First-principles data

4H hexagonal perovskite barium rhodate by DFT (r2SCAN) => mean energy of the filled oxygen p states -3.62 eV